r²SCAN+rVV10 gives cubic Ho2CdS4 (Fd-3m) a single-axis rms displacement u_rms (Ho, 0 K) of 0.036 Å, a single-axis rms displacement u_rms (Cd, 0 K) of 0.043 Å and a single-axis rms displacement u_rms (S, 0 K) of 0.051 Å.